Calculated properties

formula  space group  case  method  remark  result
aluminum nitride (AlN)  -  complex of H at an interstitial site and substitutional Ge on the Al site, in its lowest form at each charge  DD-r²SCAN  the pair may not be bound; not checked against measurements  lowest principal value of the force dipole tensor at defect charge q = -2, Fermi level at the top of the valence band (positive when it dilates the crystal) 12.1 eV; intermediate principal value of the elastic dipole tensor (positive = expansive) for charge state -2, Fermi level at the VBM 20.3 eV; P1 in the -2 charge state for EF = Ev (elastic dipole principal values ordered P1 ≥ P2 ≥ P3, positive for dilatation of the crystal) 24.6 eV
ferroelectric orthorhombic hafnium oxide  -  As at an interstitial site, in the lowest form on its migration path  PBEsol  a rival form or path lies close; not checked against measurements  lowest principal value of the force dipole tensor at defect charge q = -1, Fermi level at the top of the valence band (positive when it dilates the crystal) 19.8 eV; intermediate principal value of the elastic dipole tensor (positive = expansive) for charge state -1, Fermi level at the VBM 32.8 eV; P1 in the -1 charge state for EF = Ev (elastic dipole principal values ordered P1 ≥ P2 ≥ P3, positive for dilatation of the crystal) 37.4 eV
monoclinic zirconia  P2_1/c  substitutional Se on the O site, in its lowest form at each charge  DD-r²SCAN  the supercell may bias an open shell's anisotropy; not checked against measurements  lowest principal value of the force dipole tensor at defect charge q = -1, Fermi level at the top of the valence band (positive when it dilates the crystal) 2.3 eV; intermediate principal value of the elastic dipole tensor (positive = expansive) for charge state -1, Fermi level at the VBM 14.1 eV; P1 in the -1 charge state for EF = Ev (elastic dipole principal values ordered P1 ≥ P2 ≥ P3, positive for dilatation of the crystal) 27.3 eV
3C-SiC  F-43m  vacancy of C, in its lowest form at each charge  HSE06  not checked against measurements  lowest principal value of the force dipole tensor at defect charge q = +1, Fermi level at the top of the valence band (positive when it dilates the crystal) -5.7 eV; intermediate principal value of the elastic dipole tensor (positive = expansive) for charge state +1, Fermi level at the VBM -5.7 eV; P1 in the +1 charge state for EF = Ev (elastic dipole principal values ordered P1 ≥ P2 ≥ P3, positive for dilatation of the crystal) 5.3 eV
silicon (Si)  -  complex of Fe at an interstitial site and an Al substitutional, in its lowest form at each charge  DD-r²SCAN  -  lowest principal value of the force dipole tensor at defect charge q = +1, Fermi level at the top of the valence band (positive when it dilates the crystal) 4.4 eV; intermediate principal value of the elastic dipole tensor (positive = expansive) for charge state +1, Fermi level at the VBM 6.0 eV; P1 in the +1 charge state for EF = Ev (elastic dipole principal values ordered P1 ≥ P2 ≥ P3, positive for dilatation of the crystal) 8.5 eV
gallium nitride (GaN)  -  complex of a vacancy on the Ga sublattice and substitutional Fe on the Ga site, in the lowest form on its migration path  HSE06  a rival form or path lies close; the supercell may bias an open shell's anisotropy; not checked against measurements  lowest principal value of the force dipole tensor at defect charge q = -3, Fermi level at the top of the valence band (positive when it dilates the crystal) 5.9 eV; intermediate principal value of the elastic dipole tensor (positive = expansive) for charge state -3, Fermi level at the VBM 6.6 eV; P1 in the -3 charge state for EF = Ev (elastic dipole principal values ordered P1 ≥ P2 ≥ P3, positive for dilatation of the crystal) 9.8 eV
IGZO (InGaZnO4)  P2/m  complex of substitutional Li on the Zn site and substitutional Al on the Zn site, with its cations ordered, in its lowest form at each charge  HSEsol  the supercell may bias an open shell's anisotropy; not checked against measurements  lowest principal value of the force dipole tensor at defect charge q = +1, Fermi level at the top of the valence band (positive when it dilates the crystal) -9.4 eV; intermediate principal value of the elastic dipole tensor (positive = expansive) for charge state +1, Fermi level at the VBM -7.2 eV; P1 in the +1 charge state for EF = Ev (elastic dipole principal values ordered P1 ≥ P2 ≥ P3, positive for dilatation of the crystal) 0.2 eV
cubic diamond (carbon)  -  Pd at an interstitial site, in the lowest form on its migration path  HSE06  the same calculation in r2SCAN missed its lab check  minimum principal component of the elastic dipole tensor for q = 0 (positive = expansive) 42.6 eV; P2 (q = 0), elastic dipole tensor eigenvalue with P1 ≤ P2 ≤ P3 (positive for expansion) 57.0 eV; largest principal value of the elastic dipole tensor in charge state 0 (positive for lattice expansion) 100.8 eV
monoclinic gallium oxide  -  substitutional Fe on the Ga site, in its lowest form at each charge  DD-r²SCAN  the spin is unsure; the supercell may bias an open shell's anisotropy; not checked against measurements  lowest principal value of the force dipole tensor at defect charge q = +1, Fermi level at the top of the valence band (positive when it dilates the crystal) -3.4 eV; intermediate principal value of the elastic dipole tensor (positive = expansive) for charge state +1, Fermi level at the VBM -1.9 eV; P1 in the +1 charge state for EF = Ev (elastic dipole principal values ordered P1 ≥ P2 ≥ P3, positive for dilatation of the crystal) 3.6 eV